Compound & Case & Functional & Remark & (+1/0) trap energy level above the β-Ga$_{2}$O$_{3}$ valence band (E$_{T}$ − E$_{V}$) [eV] \\
\hline
interstitial H defect near the a-SiO$_{2}$/β-Ga$_{2}$O$_{3}$ interface with (-201) orientation & on the a-SiO$_{2}$ side, 5.9 Å from interface 2, bonds: 1 O at charge +1, 1 Si at charge -1 & TASK & one site in one model; a metastable level in HSE06; its depth differs with its charge; the same calculation in HSE06 missed its lab check & 4.14 \\